DFT results

BiSbS (space group #129) was studied in r²SCAN+rVV10, where its formation enthalpy equals -0.06 eV atom⁻¹.

Mg5Ni2O8 (space group P-3m1) was studied in r2SCAN, where its formation enthalpy equals -2.23 eV atom⁻¹.

Within r2SCAN, CaSiAs$_2$S$_6$ (space group #2) is found to have a formation enthalpy of -0.74 eV atom⁻¹.

Sr$_2$LaTi$_3$H$_3$O$_6$ (space group #194) was studied in r2SCAN, where its formation enthalpy equals -2.46 eV atom⁻¹.